Simulation summary

Al(dmap)(CH3) adsorbed on Al-terminated Ni2Al3(10-11), dmap: 1-dimethylamino-2-propoxide
functional: rev-vdW-DF2
intramolecular Al–N bond length of the adsorbed species: 2.10 angstrom
r_max(C–N), adsorbate-internal bonds: 1.49 angstrom